Computed values

formula  space group  theory  formation energy [eV per atom]  experiment
tetragonal Pt₄Au₅  I4/mmm  DFT-r2SCAN  0.06  -
trigonal Sn₂Sb₂Se₅  P-3m1  optB86b-vdW  -0.35  Sn2Sb2Se5 (phase not stated): formation enthalpy -338.6 kJ/mol (298 K, EMF)
Sb3Se2  C2/m  r2SCAN+rVV10  -0.13  -
orthorhombic perovskite SrOsO₃  -  DFT-r2SCAN  -1.94  -
rhombohedral ZnGaAsS  R3m  DFT-HSE06  -0.67  -
cubic MnFe₂Co  F-43m  DFT-r2SCAN  0.01  -
hexagonal YNiZn  P-62m  DFT-r2SCAN  -0.42  -
orthorhombic BiZn₂VO₆  Pnma  DFT-r2SCAN  -1.91  -
orthorhombic Sr₄Cu₂O₇  Cmmm  r2SCAN+U  -2.10  -
triclinic SrLaEuNbO₆  P-1  DFT-r2SCAN  -3.29  -
tetragonal CuAl₃Sb₂Te₂  P-4m2  DFT-HSE06  -0.39  -
CdMnGa4Se8  P-4  r2SCAN+rVV10  -0.75  -
tetragonal Ca₂NiO₄  I4/mmm  DFT-r2SCAN  -2.23  -
monoclinic LiCa₃Si₂N₅  C2/c  DFT-r2SCAN  -1.33  -
orthorhombic Ba₃Fe₂O₅  Immm  r2SCAN+U  -2.36  -
NiAs-type RhTe  -  r2SCAN+rVV10  -0.35  -
monoclinic Sr₂InF₇  P2₁/c  DFT-r2SCAN  -3.70  -
tetragonal ZrNb₄C₄  I4/m  DFT-r2SCAN  -0.72  -
orthorhombic Sc₂SiSe  Cmcm  DFT-r2SCAN  -1.37  -
orthorhombic CaGe₂O₅  Pbam  DFT-r2SCAN  -2.29  -
PdGeTe4  P2/m  r2SCAN+rVV10  -0.17  -
hexagonal CaCuSb  P6₃/mmc  rev-vdW-DF2  -0.71  -
rhombohedral NaZn₄P₃  R-3m  DFT-HSE06  -0.38  -
tetragonal Dy₂Ni₂Sn  P4/mbm  DFT-r2SCAN  -0.61  -
Ru5Ir4  I4/mmm  DFT-r2SCAN  -0.01  -
tetragonal CaLaMg  P4/nmm  r2SCAN+rVV10  -0.05  -
monoclinic Ti₂Cr₂C₃  C2/m  DFT-r2SCAN  -0.54  -
chalcopyrite AgAlS₂  I-42d  DFT-r2SCAN  -0.91  -
cubic Ta₃In  Pm-3n  optB86b-vdW  0.13  -
trigonal GaGeS₃  P-31m  r2SCAN+rVV10  -0.49  -
rhombohedral TlHoTe₂  R-3m  DFT-r2SCAN  -1.25  -
tetragonal VPd₆Al  P4/mmm  DFT-r2SCAN  -0.47  -